Simulation summary

β phase of the clean GaAs(001)-c(4×4) surface, neutral B atom on Ga's site, 1.28 nm² cell; r2SCAN+rVV10 (remark: this method missed its lab check); segregation energy from the ninth atomic layer to the third atomic layer (negative if favourable) -0.77 eV; segregation energy from the ninth atomic layer to the fifth atomic layer (negative if favourable) -0.07 eV; segregation energy from the ninth atomic layer to the seventh atomic layer (negative if favourable) -0.07 eV
clean GaAs(001)-c(4×4)β, strained by +3.0% in its plane, neutral Al atom on Ga's site, 1.35 nm² cell; HSE06-D3(BJ)//r2SCAN+rVV10 (remark: r2SCAN+rVV10 missed its lab check); segregation energy from the ninth atomic layer to the third atomic layer (negative if favourable) 0.03 eV; segregation energy from the ninth atomic layer to the fifth atomic layer (negative if favourable) -0.01 eV; segregation energy from the ninth atomic layer to the seventh atomic layer (negative if favourable) 0.00 eV
clean GaAs(001)-c(4×4)β, strained by −3.0% in its plane, neutral Si atom on Ga's site, 1.20 nm² cell; HSE06-D3(BJ)//r2SCAN+rVV10 (remark: r2SCAN+rVV10 missed its lab check; its electronic state is in doubt); segregation energy from the ninth atomic layer to the third atomic layer (negative if favourable) -0.94 eV; segregation energy from the ninth atomic layer to the fifth atomic layer (negative if favourable) -0.43 eV; segregation energy from the ninth atomic layer to the seventh atomic layer (negative if favourable) -0.24 eV
GaP(001)-2×2:H, neutral Te atom on P's site, one H on each dimer, 1.18 nm² cell; RPBE//r2SCAN+rVV10 (remark: r2SCAN+rVV10 missed its lab check); segregation energy from the ninth atomic layer to the third atomic layer (negative if favourable) -0.57 eV; segregation energy from the ninth atomic layer to the fifth atomic layer (negative if favourable) -0.09 eV; segregation energy from the ninth atomic layer to the seventh atomic layer (negative if favourable) -0.09 eV